When Cs2CaSe2O6 (R-3m, No. 166) (temperature: 300) is calculated with Boltzmann equation in PET-MAD, on a structure that the potential relaxed and DFT didn't, the share of the lattice thermal conductivity that is tunnelling between modes at 300 K by the Boltzmann equation in a learned potential is 15.00 %, the share of the heat-carrying phonons' scattering that is by four-phonon collisions at 300 K by the Boltzmann equation in a learned potential is 20.0 %, the free path beyond which half of the heat is carried at 300 K by the Boltzmann equation in a learned potential is 5.5 nm, the lattice thermal conductivity along a at 300 K by the Boltzmann equation in a learned potential is 1.55 W/(m K), the lattice thermal conductivity along b at 300 K by the Boltzmann equation in a learned potential is 1.55 W/(m K) and the lattice thermal conductivity along c at 300 K by the Boltzmann equation in a learned potential is 0.85 W/(m K).